[Ag(C2H2N3)2]⁻ in aqueous solution, linear, singlet, ligand bound by 2 ring N; ligand, in any protonation state: 1,2,4-triazole | B3LYP-D4/C-PCM with no outer waters | E_ZPE: 254.8 kJ mol⁻¹ | CN of Ag: 2